Crystal; System; Method; Remark; d_min(Ti-O) at the Ti solute [angstrom]; Bader charge of the Ti solute [e]; m_Hirshfeld of the Ti solute [μ_B]; Voronoi volume of the Ti solute [Å³]
Ti at the coincidence interface of Cu(111) with O-terminated α-Al2O3(0001); most stable site, one solute atom per 0.72 nm², matched at 13:4 surface cells, rotated by 13.9°, Al2O3 strained by -4.2% and -4.2%; DFT-r2SCAN; "an idealized interface, with no sites tried inside the Al2O3; a lower, rearranged form isn't counted; the host has moments that may be an artifact"; 1.79; 1.96; 0.00; 10.5